Calculations on an In atom (with a share of the trapped electrons; neighbours O at 2.10, 2.26, 2.31, 2.42 and 2.53 Å; nearest metal Zn at 2.70 Å; 2.94 Å from the defect) at interstitial H (charge -1; as a hydroxyl; nearest metals Zn at 2.5 Å, In at 2.9 Å, Ga at 3.3 Å, Ga at 3.4 Å and Zn at 3.6 Å) in low-density a-InGaZnO4 (ρ = 4.75 g/cm³) with LAK on r²SCAN geometries (remark: such values missed their lab check, which had only other elements; a learned potential made the glass; it may ionize in a larger cell; metals trap two of the electrons, and in HSE06 such forms are almost never as stable as charge +1) yield a ¹¹⁵In NQCC (C_Q) of -350 MHz and an EFG tensor asymmetry of 0.58.